First-principles data

compound  case  method  remark  thermochemical onset at 0 K [eV]
gas-phase dissociative electron attachment e⁻ + Ge(hmds) → Ge⁻ + hmds  hmds: bis(trimethylsilyl)amido  ωB97M-V//ωB97X-D3(BJ)  not checked against measurements  2.58
gas-phase dissociative electron attachment e⁻ + Zr(CH2Ph)Cl3 → Zr(CH2Ph)Cl2⁻ (rearranged) + Cl  -  B2GP-PLYP-D3(BJ)//ωB97X-D3(BJ)  not checked against measurements  2.88
gas-phase dissociative ionization e⁻ + AlMe2(hfac) → AlMe2 + hfac⁺ (rearranged) + 2 e⁻  hfac: hexafluoroacetylacetonato  PBE0-D3(BJ)//ωB97X-D3(BJ)  not checked against measurements  15.88
the gas-phase ion-pair formation e⁻ + Si(nPr)Cl → SiCl⁻ + nPr⁺ (rearranged) + e⁻  -  B2GP-PLYP-D3(BJ)//ωB97X-D3(BJ)  not checked against measurements  8.93
gas-phase dissociative ionization e⁻ + MoMeCl5 → MoMeCl4⁺ (rearranged) + Cl + 2 e⁻  -  r²SCAN-D4//ωB97X-D3(BJ)  not checked against measurements  9.77
the gas-phase dissociative electron attachment e⁻ + WO2(OMe) → WO2 + OCH3⁻  -  PBE0-D3(BJ)//ωB97X-D3(BJ)  not checked against measurements  3.43
Li(O2CH)(g) + e⁻ → Li(g) + O2CH⁻(g)  -  CCSD(T)//ωB97X-D3(BJ)  not checked against measurements  1.89
the gas-phase dissociative electron attachment e⁻ + Ru(allyl)I(CO)2 → Ru(allyl)(CO)2⁻ + I  -  r²SCAN-D4//ωB97X-D3(BJ)  not checked against measurements  0.43